| crystal | symmetry | case | theory | remark | result |
|---|---|---|---|---|---|
| In₄TeS₃ | No. 12 | Cm-type order, 50% pairs of dissimilar atoms | B3LYP | doubtful: it includes the strain energy of another functional's geometry | relative energy vs. Pm ordering -10.58 meV atom⁻¹ |
| Ti₃MoCo₂Si₂Ge | No. 38 | - | HSE | doubtful: it includes the strain energy of another functional's geometry | relative energy vs. Pm ordering 48.43 meV atom⁻¹ |
| Li₂C₂N₂SeS | No. 1 | P1-type order, 67% pairs of dissimilar atoms | LDA | doubtful: it includes the strain energy of another functional's geometry | relative energy vs. Pm ordering -0.427 meV atom⁻¹ |
| MoW3Te8 | Cc | - | optB88-vdW | doubtful: it includes the strain energy of another functional's geometry | relative energy vs. Pm ordering -1.046 meV atom⁻¹ |
| AlInGa2PSb3 | P1 | P1 order with 83% unlike pairs | PBE0 | doubtful: it includes the strain energy of another functional's geometry | relative energy vs. Pm ordering -4.581 meV atom⁻¹ |
| Ba₂Zn₂Se₃S | No. 1 | - | GGA-PBEsol | - | relative energy vs. Pm ordering 1.416 meV atom⁻¹; directional harmonic mean hole mass ⟨1/mh*⟩⁻¹ 0.727 mₑ |
| Na₂MgZrSeS₃ | No. 12 | C2/m-type order, 44% pairs of dissimilar atoms | GGA-PBEsol | - | relative energy vs. Pm ordering 0.266 meV atom⁻¹ |
| Ba₂SrCaSe₃S | No. 1 | - | optB88-vdW | doubtful: it includes the strain energy of another functional's geometry | relative energy vs. Pm ordering 2.955 meV atom⁻¹ |
| La₂Fe₂SiGe₃ | No. 2 | - | HISS | doubtful: it includes the strain energy of another functional's geometry | relative energy vs. Pm ordering 80.56 meV atom⁻¹ |
| In₃GaTeSe₂S | No. 1 | - | PET-OMAD-S (machine-learned potential) | doubtful: it includes the strain energy of another functional's geometry | relative energy vs. Pm ordering 7.840 meV atom⁻¹ |
| intermetallic NbPtAg₃Pd | No. 1 | - | HSE | doubtful: it includes the strain energy of another functional's geometry | relative energy vs. Pm ordering 0.070 meV atom⁻¹ |
| Na₂Sb₂SeS₃ | No. 166 | - | PET-OMAD-S (machine-learned potential) | doubtful: the cell's symmetry or starting geometry may have kept it from a lower structure | relative energy vs. Pm ordering 4.284 meV atom⁻¹ |